Simulation summary

Compound & Space group & System & Functional & Remark & Result & observed \\
\hline
orthorhombic SnGeO4 & Cmmm & neutral oxygen-site vacancy (V_O) (next to 2 Ge and 1 Sn), 24-atom cell, from the pure elements & SevenNet-l3i5+D3(BJ) (machine-learned potential) & - & formation energy 3.69 eV & - \\
hexagonal WSnSe4 & P-6m2 & indium dopant on a tin site (In_Sn), 1 in 4 & PBE+D3(BJ) & - & density of states within about 0.4 eV of the Fermi level 0.272 states/eV per atom & - \\
cinnabar (HgS) & P3221 & (10-10) surface, 4.8 Å film & DFT (LDA) & doubtful: a label or description may not fit the structure that was computed & calculated smallest direct gap 1.269 eV & bulk HgS (P3121): band gap 2.1 eV (red form) \\
1T-HfS2 & - & - & DFT-r2SCAN & - & hole mass (harmonic mean over directions) 0.651 m_e & - \\
hexagonal BaAl2P2 & P6_3/mmc & germanium dopant on a phosphorus site (Ge_P), 6.25% Ge & DFT-PBE & - & density of states within about 0.4 eV of the Fermi level 0.146 states/eV per atom & - \\
W2Mo3 & - & (100)-cut slab, about 13 Å thick ({211} on the underlying cubic axes) & DFT-PBE & - & density of states within about 0.2 eV of the Fermi level 0.736 states/eV per atom & - \\
ZrO2 & - & (100)-cut slab, about 8 Å thick, with Se for the outermost O & DFT-PBEsol & - & electron affinity 4.60 eV & - \\
(010) monoclinic GaB2N2As surface & Cm & 9.1 Å film & PBE+D3(BJ) & doubtful: it includes the strain energy of another functional's geometry & surface energy -0.18 J/m2 & - \\